{"formula": "the reaction Al(CH3O)(CH3)* → Al(CH3O)* + CH3* on Al-terminated Al3Ta(110)", "xc": "harmonic transition-state theory on RPBE//rev-vdW-DF2", "log10 of the forward rate constant in s⁻¹ (200 °C)": 0.2, "log10 of the forward rate constant in s⁻¹ (300 °C)": 2.2, "log10 of the forward rate constant in s⁻¹ (400 °C)": 3.7, "log10 of the backward rate constant in s⁻¹ (300 °C, per site at unit coverages)": 10.2}
{"formula": "gas-phase reaction AlMe2(OiPr) + HF → AlMeF(OiPr) + CH4", "xc": "transition-state theory on CCSD(T)//PBE0-D3(BJ)", "remark": "not checked against measurements; the reactants first form a complex; the barrier from the reactants' complex may be much higher", "log10 of the rate per molecule in s⁻¹ under 100 Pa of the co-reactant (200 °C)": 3.9, "log10 of the rate per molecule in s⁻¹ under 100 Pa of the co-reactant (300 °C)": 3.6, "log10 of the rate per molecule in s⁻¹ under 100 Pa of the co-reactant (400 °C)": 3.5}
{"formula": "(0001) face of ruthenium with 25% of its hcp hollows filled by oxygen in a 2×2 superstructure", "case": "surface Ru atom (bonded to O and 9 Ru, and to Br of the adsorbate; 1.1 Å below the adsorbate-free surface's top heavy atom; one of 3 alike) beside reacted HBr (split into Br (on Ru) and H (on Ru)), coverage 0.99 per nm²", "xc": "r2SCAN ΔSCF on r2SCAN+rVV10 geometries", "remark": "other products may be lower", "core-level Ru 3d5/2 binding energy (from the Fermi level, calibrated to one measured line) [eV]": 280.20, "core-level Ru 3d5/2 binding-energy shift (relative to the substrate's own line) [eV]": 0.21, "initial-state part of the Ru 3d5/2 shift (relative to the substrate's own line) [eV]": 0.25, "final-state (screening) part of the Ru 3d5/2 shift (relative to the substrate's own line) [eV]": -0.04}
{"formula": "cubic aluminum arsenide", "case": "Zn_Al center, charge -1, no free-carrier scattering, 1e20 defects/cm³", "xc": "r2SCAN + T-matrix and Boltzmann transport", "remark": "this method missed its lab check on dopants that give free carriers; the defect's scattering is probably a little low", "reduction of the lattice thermal conductivity at 300 K [%]": 51, "added thermal resistivity at 300 K [m K/kW]": 10}
{"formula": "Ni2Si", "sg": "Pnma", "case": "P on Si's site", "xc": "RPBE", "remark": "not checked against measurements", "formation energy relative to that of P's most stable site (extreme Ni-rich limit, where a native defect costs no energy) [eV]": 0.00, "formation energy relative to that of P's most stable site (extreme Si-rich limit, where a native defect costs no energy) [eV]": 0.00, "formation energy relative to that of P's most stable site (chemical potentials midway between their two extremes) [eV]": 0.00}
{"formula": "gas-phase dissociative ionization e⁻ + TeMe(NHMe) → Te(NHMe) + CH3⁺ + 2 e⁻", "xc": "CCSD(T)//ωB97X-D3(BJ)", "remark": "not checked against measurements", "thermochemical threshold energy at 0 K [eV]": 11.95}
{"formula": "the reaction TiCpCl3* + Al(CH3)3* → Al(CH3)3Cl* + TiCpCl2* on Al-terminated Al3Ti(110)", "xc": "harmonic transition-state theory on optB88-vdW//rev-vdW-DF2", "remark": "the same calculation in rev-vdW-DF2 missed its lab check on barriers; only an estimate, as no saddle converged", "log10 of the forward rate constant in s⁻¹ (200 °C, per site at unit coverages)": 5.9, "log10 of the forward rate constant in s⁻¹ (300 °C, per site at unit coverages)": 7.1, "log10 of the forward rate constant in s⁻¹ (400 °C, per site at unit coverages)": 7.9, "log10 of the backward rate constant in s⁻¹ (300 °C, per site at unit coverages)": 1.8}
{"formula": "β-ZrF4(100)", "case": "reaction ZrCl3* + F* + SiCl4(g) → ZrCl4* + SiFCl3(g) at a top Zr atom (originally bonded to 6 F), 1.54 nm² cell", "xc": "HSE06-D3(BJ)//r2SCAN+rVV10", "remark": "not checked against measurements; a state may be metastable", "reaction energy of the ligand's uptake [eV]": 0.24}
{"formula": "the first intermediate in the aqueous cleavage of the Si-N bond of Si(NH2)3-N(CH3)2 (a cluster model of SiCN) by F⁻", "case": "3 further explicit waters, etchant at 1 mol/L, associative path; at this point: adduct", "xc": "ωB97M-V/SMD//B3LYP-D4", "Si-N Wiberg bond order (bond to the leaving group)": 0.55, "intrinsic atomic orbital charge on the central Si [e]": 1.72, "intrinsic atomic orbital charge on the leaving N [e]": -0.66, "Si-F Wiberg bond order (new bond)": 0.41}
{"formula": "zinc-blende InP", "sg": "F-43m", "case": "B on In's site, neutral, 1e20 defects/cm³", "xc": "PBEsol (partly with r2SCAN force constants) + T-matrix and Boltzmann transport", "remark": "the same calculation in r2SCAN missed its lab check", "reduction of the lattice thermal conductivity at 300 K [%]": 57, "added thermal resistivity at 300 K [m K/kW]": 26}
{"formula": "bond scission of adsorbed CH3CO that gives CH3C* and O* on rhodium (211)", "xc": "harmonic transition-state theory on RPBE//rev-vdW-DF2", "log10 of the forward rate constant in s⁻¹ (200 °C)": -3.5, "log10 of the forward rate constant in s⁻¹ (300 °C)": -0.9, "log10 of the forward rate constant in s⁻¹ (400 °C)": 0.9, "log10 of the backward rate constant in s⁻¹ (300 °C, per site at unit coverages)": -1.1}
{"formula": "zinc oxide", "sg": "P6_3mc", "case": "wurtzite structure, in tension along [0001], other stresses relaxed", "xc": "r²SCAN", "transverse strain (perpendicular to the load and to [2-1-10], at 1% tensile strain) [%]": -0.3, "transverse strain (perpendicular to the load and to [2-1-10], at 2.5% tensile strain) [%]": -0.8, "transverse strain (perpendicular to the load and to [2-1-10], at 5% tensile strain) [%]": -1.6, "transverse strain (perpendicular to the load and to [2-1-10], at 7.5% tensile strain) [%]": -2.3, "transverse strain (perpendicular to the load and to [2-1-10], at 10% tensile strain) [%]": -2.9, "transverse strain (perpendicular to the load and to [2-1-10], at 12.5% tensile strain) [%]": -3.4}
{"formula": "Mo in place of one Pt atom 2.3 Å below the Pt(111) surface", "xc": "r2SCAN+rVV10 on rescaled rev-vdW-DF2 geometries", "remark": "the same calculation in rev-vdW-DF2 missed its lab check on pure metals", "substitution energy (Mo taken from solid Mo, Pt returned to solid Pt) [eV]": -2.05, "segregation energy (from the like site 4.6 Å deep, negative if this site is favored) [eV]": -0.16}
{"formula": "isolated Rh adatom on Mo(100)", "xc": "GGA-PBEsol", "distance to the nearest Mo atom (at its lowest site) [Å]": 2.56, "height above the clean surface's outermost atom (at its lowest site) [Å]": 1.17, "Bader charge (at its lowest site) [e]": -0.84, "magnitude of its Hirshfeld spin moment (at its lowest site) [μB]": 0.00}
{"formula": "wet-etch step in which H3PO4 and H3O⁺ in water jointly break the Si-O bond of the SiO2 cluster model Si(OH)3-OSiH3", "case": "3 further explicit waters, etchant at 1 mol/L, its parts already together, associative path", "xc": "ωB97M-V/C-PCM//B3LYP-D4", "remark": "this method missed its lab check; a lower path may exist", "Gibbs energy barrier at 25 °C (largest rise from the reactants or any minimum reached first) [kJ/mol]": 79.3, "log10 of the Eyring rate per bond in s⁻¹ (25 °C, 1 mol/L of preassociated etchant)": -1.1}
{"formula": "tungsten carbide", "sg": "P-6m2", "case": "vacancy-mediated migration of Mn, on C's site, paired with a vacancy of C", "xc": "r²SCAN", "Bader charge of Mn (at the transition state) [e]": -0.39, "magnetic moment of Mn (at the transition state) [μB]": 0.09, "relaxation volume (at the transition state) [Å³]": 10.2, "shortest Mn-C distance (at the transition state) [Å]": 2.09, "shortest Mn-W distance (at the transition state) [Å]": 2.23}